Computed values

Within r2SCAN+rVV10, Ca6SnO8 (Fm-3m) is found to have a calculated band-gap energy of 3.83 eV.

silver plumbite (C2/c) was studied in DFT-HSE06, where its calculated band-gap energy equals 2.25 eV.

Within DD-RSH-CAM with spin-orbit coupling, AgZn2InSe4 (I-42m) is found to have a calculated band-gap energy of 1.86 eV.

rubidium pentafluoroaluminate (P4/mmm) was studied in DFT-HSE06, where its calculated band-gap energy equals 8.33 eV.

Within DFT-HSE06, In2(CN2)3 (R-3c) is found to have a calculated band-gap energy of 3.39 eV.

Within DFT-HSE06, NaCrSe2 (R-3m) is found to have a calculated band-gap energy of 1.43 eV.

Within r2SCAN+rVV10, TaTe3 (Cmcm) is found to have a calculated band-gap energy of 0.00 eV.

MgGa2SnN4 (Pmn21) was studied in DFT-HSE06, where its calculated band-gap energy equals 2.57 eV.

Within DFT-HSE06, lanthanum cobalt manganite (C2/m) is found to have a calculated band-gap energy of 2.20 eV.

Na2BaSiS4 (I-42m) was studied in DFT-r2SCAN, where its calculated band-gap energy equals 3.35 eV.

Ga4SnSb2Se (I-4) was studied in DFT-r2SCAN, where its calculated band-gap energy equals 0.12 eV.

Within G0W0 with spin-orbit coupling, ordered W0.875Mo0.125Se2 (P-6m2) is found to have a calculated band-gap energy of 1.33 eV.